First-principles data

[r2SCAN+rVV10 on rev-vdW-DF2 geometries] bare monoclinic HfO2(-111), ordered monolayer of the carboxylic acid C19H38O2 (R-COOH → RCOO* + H*, R = octadecyl, H* on a surface anion) (remark: not checked against measurements; a small difference, which magnifies errors): ΔE per added molecule (2.29 → 4.58 molecules/nm², ΔE < 0 favorable) = -3.3 eV
[r2SCAN+rVV10] bare W(110), inhibitor layer of butanal (bound by butanal → C4H7O* + ½ H2), 1.48 nm² cell (remark: this method missed its lab check on layers' densities and losses): reaction energy per molecule for raising the grafting density from 4 to 4.7 nm⁻² = -0.26 eV
[rev-vdW-DF2//r2SCAN+rVV10] bare copper(111), inhibitor layer of 1,3-dimethylimidazol-2-ylidene (bound by IMe → C5H7N2* + ½ H2), 1.48 nm² cell (remark: r2SCAN+rVV10 missed its lab check on layers' densities and losses): reaction energy per molecule for raising the grafting density from 0 to 0.7 nm⁻² = -0.97 eV, reaction energy per molecule for raising the grafting density from 0.7 to 1.3 nm⁻² = -0.89 eV, reaction energy per molecule for raising the grafting density from 1.3 to 2 nm⁻² = -0.80 eV, reaction energy per molecule for raising the grafting density from 2 to 2.7 nm⁻² = -0.70 eV, reaction energy per molecule for raising the grafting density from 2.7 to 3.4 nm⁻² = -0.24 eV, reaction energy per molecule for raising the grafting density from 3.4 to 4 nm⁻² = 0.03 eV
[rev-vdW-DF2] (110) face of bare molybdenum, ordered monolayer of the carboxylic acid C13H26O2 (R-COOH → RCOO* + ½ H2, R = dodecyl) (remark: not checked against measurements; a small difference, which magnifies errors; at one density or more, a carboxylate has bent over, and binds through its carbon too): ΔE per added molecule (3.58 → 4.09 molecules/nm², ΔE < 0 favorable) = -2.7 eV, ΔE per added molecule (4.09 → 4.77 molecules/nm², ΔE < 0 favorable) = -3.2 eV
[BEEF-vdW on rev-vdW-DF2 geometries] bare α-Al2O3(0001), ordered monolayer of the sulfonic acid C6H6O3S (R-SO3H → RSO3* + H*, R = phenyl, H* on a surface anion) (remark: not checked against measurements; a small difference, which magnifies errors; at one density or more, includes a rearrangement of the surface): ΔE per added molecule (3.41 → 5.11 molecules/nm², ΔE < 0 favorable) = -0.5 eV
[rev-vdW-DF2//r2SCAN+rVV10] amorphous SiO₂ with 4.1 OH/nm², inhibitor layer of (3-aminopropyl)triethoxysilane (bound by APTES + H* → SiC7H18NO2* + C2H6O), 1.45 nm² cell (remark: r2SCAN+rVV10 missed its lab check on layers' densities and losses; one patch of a glass that a learned potential made; the slab has a lower form): reaction energy per molecule for raising the grafting density from 0 to 0.7 nm⁻² = -1.33 eV, reaction energy per molecule for raising the grafting density from 0.7 to 1.4 nm⁻² = -1.19 eV, reaction energy per molecule for raising the grafting density from 1.4 to 2.1 nm⁻² = -0.05 eV
[optB88-vdW on rev-vdW-DF2 geometries] bare wurtzite ZnO(10-10), ordered monolayer of the thiol C18H38S (R-SH → RS* + H*, R = octadecyl, H* on a surface anion) (remark: not checked against measurements; a small difference, which magnifies errors): ΔE per added molecule (2.98 → 3.98 molecules/nm², ΔE < 0 favorable) = -3.9 eV, ΔE per added molecule (3.98 → 4.47 molecules/nm², ΔE < 0 favorable) = -2.9 eV
[rev-vdW-DF2] bare monoclinic ZrO2(-111), ordered monolayer of the phosphonic acid C8H19O3P (R-PO(OH)2 → RPO3H* + H*, R = octyl, H* on a surface anion) (remark: not checked against measurements; a small difference, which magnifies errors; at one density or more, a proton has passed between the heads, so the equation gives their average form; at one density or more, protons moved, so the layer isn't quite the equation's product): ΔE per added molecule (2.25 → 4.51 molecules/nm², ΔE < 0 favorable) = -2.3 eV
[BEEF-vdW on rev-vdW-DF2 geometries] bare Ru(0001), ordered monolayer of the thiol C6H6S (R-SH → RS* + ½ H2, R = phenyl) (remark: not checked against measurements; a small difference, which magnifies errors): ΔE per added molecule (3.17 → 3.97 molecules/nm², ΔE < 0 favorable) = -3.4 eV, ΔE per added molecule (3.97 → 4.54 molecules/nm², ΔE < 0 favorable) = -1.2 eV
[rev-vdW-DF2] bare Cu₂O(111) surface, ordered monolayer of the carboxylic acid C3H6O2 (R-COOH → RCOO* + H*, R = ethyl, H* on a surface anion) (remark: not checked against measurements; a non-stoichiometric surface may be more stable; a small difference, which magnifies errors; at one density or more, not every molecule is bonded to the surface; at one density or more, protons moved, so the layer isn't quite the equation's product; at one density or more, includes a rearrangement of the surface): ΔE per added molecule (3.23 → 4.84 molecules/nm², ΔE < 0 favorable) = -0.9 eV
[ωB97M-V//r2SCAN+rVV10] Si(100)-2×1:H, with a single H on every dimer atom, inhibitor layer of acetic acid (bound by AcOH + H* → C2H3O2* + H2), 1.18 nm² cell (remark: r2SCAN+rVV10 missed its lab check on layers' densities and losses; this layer may not form): reaction energy per molecule for raising the grafting density from 0 to 0.8 nm⁻² = -0.74 eV, reaction energy per molecule for raising the grafting density from 0.8 to 1.7 nm⁻² = -0.78 eV, reaction energy per molecule for raising the grafting density from 1.7 to 2.5 nm⁻² = -0.80 eV, reaction energy per molecule for raising the grafting density from 2.5 to 3.4 nm⁻² = -0.84 eV, reaction energy per molecule for raising the grafting density from 3.4 to 4.2 nm⁻² = -0.72 eV, reaction energy per molecule for raising the grafting density from 4.2 to 5.1 nm⁻² = -0.76 eV
[rev-vdW-DF2] (111) face of bare platinum, ordered monolayer of the thiol C6H6S (R-SH → RS* + ½ H2, R = phenyl) (remark: not checked against measurements; a small difference, which magnifies errors): ΔE per added molecule (3.75 → 4.28 molecules/nm², ΔE < 0 favorable) = -0.5 eV, ΔE per added molecule (4.28 → 5.00 molecules/nm², ΔE < 0 favorable) = -0.8 eV
[rev-vdW-DF2//r2SCAN+rVV10] amorphous Ta2O5 with 4.7 OH per nm², inhibitor layer of pyridine (bound by pyridine → pyridine*), 1.27 nm² cell (remark: r2SCAN+rVV10 missed its lab check on layers' densities and losses; one more molecule would fit; one patch of a glass that a learned potential made; the slab has a lower form): reaction energy per molecule for raising the grafting density from 0.8 to 1.6 nm⁻² = -1.16 eV, reaction energy per molecule for raising the grafting density from 1.6 to 2.4 nm⁻² = -0.71 eV
[optB88-vdW on rev-vdW-DF2 geometries] adsorbate-free monoclinic WO₃(001) surface, ordered monolayer of the thiol C6H5F9S (R-SH → RS* + H*, R = 1H,1H,2H,2H-perfluorohexyl, H* on a surface anion) (remark: not checked against measurements; a small difference, which magnifies errors; at one density or more, protons moved, so the layer isn't quite the equation's product): ΔE per added molecule (1.84 → 3.69 molecules/nm², ΔE < 0 favorable) = -1.8 eV
[BEEF-vdW on rev-vdW-DF2 geometries] bare Ag(111), ordered monolayer of the thiol C12H10S (R-SH → RS* + ½ H2, R = biphenyl-4-yl) (remark: not checked against measurements; without the metal adatoms that real thiolates bind; a small difference, which magnifies errors): ΔE per added molecule (3.47 → 3.97 molecules/nm², ΔE < 0 favorable) = -0.7 eV, ΔE per added molecule (3.97 → 4.63 molecules/nm², ΔE < 0 favorable) = 0.0 eV
[optB88-vdW on rev-vdW-DF2 geometries] (111) face of bare gold, ordered monolayer of the thiol C2H6S (R-SH → RS* + ½ H2, R = ethyl) (remark: not checked against measurements; without the metal adatoms that real thiolates bind; without the herringbone reconstruction; a small difference, which magnifies errors): ΔE per added molecule (3.92 → 4.58 molecules/nm², ΔE < 0 favorable) = -0.9 eV, ΔE per added molecule (4.58 → 5.49 molecules/nm², ΔE < 0 favorable) = 0.2 eV
[BEEF-vdW on rev-vdW-DF2 geometries] bare Co(0001), ordered monolayer of the phosphonic acid C2H7O3P (R-PO(OH)2 → RPO3H* + ½ H2, R = ethyl) (remark: not checked against measurements; a small difference, which magnifies errors): ΔE per added molecule (3.17 → 3.81 molecules/nm², ΔE < 0 favorable) = -0.7 eV, ΔE per added molecule (3.81 → 4.76 molecules/nm², ΔE < 0 favorable) = -1.5 eV
[optB88-vdW//r2SCAN+rVV10] OH-terminated disordered RuO₂ layer on Ru(0001) at 3.8 OH/nm², modelling native ruthenium oxide, inhibitor layer of aniline (bound by aniline + OH* → C6H6N* + H2O), 1.57 nm² cell (remark: r2SCAN+rVV10 missed its lab check on layers' densities and losses; its electronic state is in doubt; one patch of a glass that a learned potential made; sensitive to the site): reaction energy per molecule for raising the grafting density from 0 to 0.6 nm⁻² = -0.82 eV, reaction energy per molecule for raising the grafting density from 0.6 to 1.3 nm⁻² = -0.93 eV, reaction energy per molecule for raising the grafting density from 1.3 to 1.9 nm⁻² = -0.85 eV, reaction energy per molecule for raising the grafting density from 1.9 to 2.5 nm⁻² = -0.47 eV, reaction energy per molecule for raising the grafting density from 2.5 to 3.2 nm⁻² = -0.81 eV, reaction energy per molecule for raising the grafting density from 3.2 to 3.8 nm⁻² = -0.51 eV
[optB88-vdW on rev-vdW-DF2 geometries] bare TiN(100) surface, ordered monolayer of the sulfonic acid C12H26O3S (R-SO3H → RSO3* + ½ H2, R = dodecyl) (remark: not checked against measurements; a small difference, which magnifies errors): ΔE per added molecule (3.20 → 3.74 molecules/nm², ΔE < 0 favorable) = -3.5 eV, ΔE per added molecule (3.74 → 4.48 molecules/nm², ΔE < 0 favorable) = -4.6 eV